Compound; System; Theory; Remark; In-plane stress along the cell's 4.94 Å edge (of the equally strained bulk crystal, positive if tensile) [GPa]; In-plane stress perpendicular to the cell's 4.94 Å edge (of the equally strained bulk crystal, positive if tensile) [GPa]; In-plane shear stress magnitude along the cell's 4.94 Å edge (of the equally strained bulk crystal) [GPa]
free-standing HfO2 slab (parent phase: polar orthorhombic Pca21, orientation: (001), cation layers: 6); biaxially strained by -1.5%, bare surfaces, polar axis [001], surface polarity assigned as cut; r2SCAN+rVV10; not checked against measurements; -7.86; -8.32; 0.03